amorphous Si3N4 with 4.3 NH2 and 4.3 NH per nm², reaction N-H* + MoO2Cl2 → N-MoO2Cl* + HCl at a full inhibitor layer of benzenethiol (bound by PhSH + NH2* → C6H5S* + NH3; 3.4 per nm²), 1.16 nm² cell by optB88-vdW//r2SCAN+rVV10 (remark: not checked against measurements; its edge-sharing tetrahedra may be unusually reactive; one patch of a glass that a learned potential made; the slab has a lower form) → ETS − E(separated reactants) 0.76 eV, ETS − EIS, with the adsorbed state as initial state (IS) 1.39 eV, reaction energy before product desorption, relative to the separated reactants 0.30 eV, overall reaction energy, separated reactants to separated products 0.64 eV
wurtzite-type AlN with scandium substituted on 16.7% of the cation sites, (0001) film at +2% biaxial strain, one quasi-random Al40Sc8N48 cell, uniform polarization reversal through the layered hexagonal structure by r2SCAN+rVV10 (remark: not checked against measurements) → polarization reversal barrier 194.4 meV per formula unit, ΔE between final and initial polarization states, E_final − E_initial, with dopants kept on their original sites 0.8 meV per formula unit
magnesium aluminate spinel [No. 227], As_Al by r2SCAN with HSE06 band edges (remark: such peaks were too low in GaN) → luminescence band maximum for radiative capture of a hole by the defect with charge +1 1.93 eV
non-crystalline In–Ga–Zn oxide with [In]:[Ga]:[Zn] = 1:1:4, Zn atom (bonded to 4 O; 3.68 Å from the defect) at interstitial H (charge -1; as H on metal; nearest metals Zn at 1.7 Å, In at 1.8 Å, Zn at 2.6 Å, Ga at 3.2 Å and Zn at 3.2 Å) by LAK on r2SCAN geometries (remark: such values missed their lab check; a learned potential made the glass; usually not the lowest form at this charge) → ⁶⁷Zn quadrupole coupling C_Q (eQV_zz/h) 12.6 MHz
the reaction SiH4* + Cl* → SiH3* + HCl* on Mo(110) by rev-vdW-DF2 (remark: not checked against measurements) → energy of reaction with all species adsorbed separately 2.12 eV
the reaction CH4* → CH3* + H* on Ir(111) precovered with 7.8 CH per nm², 1.03 nm² cell by harmonic transition-state theory on rev-vdW-DF2 (remark: this method missed its lab check on clean surfaces' barriers) → log10 of the forward rate coefficient in s⁻¹ at 200 °C -0.1, log10 of the forward rate coefficient in s⁻¹ at 300 °C 1.7, log10 of the forward rate coefficient in s⁻¹ at 400 °C 2.9, log10 of the site-normalized backward rate constant in s⁻¹ at unit coverages, 300 °C 6.6, log₁₀ of the reaction probability per gas-surface collision at 300 °C, without blocking by the layer -9.6
gas-phase DEA reaction CFClI2 + e⁻ → CClI2⁻ + F by PBE0-D3(BJ)//ωB97X-D3(BJ) (remark: not checked against measurements) → thermodynamic threshold (T = 0 K) 1.98 eV
monoclinic hafnium oxide [No. 14], Au_Hf, charge 0, spin 1/2, about C1 symmetry, nucleus: O with 2 Hf at 2.07 to 2.10 Å and 1 O at 2.36 Å, with the most spin by HSE06 hybrid DFT (remark: this charge is never the stable one) → Fermi contact hyperfine coupling a_iso of ¹⁷O -45.8 MHz, anisotropic part b of the ¹⁷O hyperfine interaction (A∥ = a_iso + 2b) -119 MHz, electric quadrupole interaction constant eQV_zz/h of O-17 -13.2 MHz, asymmetry parameter of the electric-field-gradient (EFG) tensor 0.29, site spin magnetisation (Voronoi-cell integration) 0.780 electrons, atomic s spin population ρs (PAW sphere) 0.011 electrons